DFT results

| compound | symmetry | theory | colour CIELAB (L*) | colour CIELAB (a*) | colour CIELAB (b*) | colour CIELAB (C*) |
|---|---|---|---|---|---|---|
| Mn2TiGe | Fm-3m | r²SCAN | 76 | 4 | 1 | 4 |
| cubic ScMgNiRu | F-43m, cubic | r²SCAN | 76 | 5 | 8 | 9 |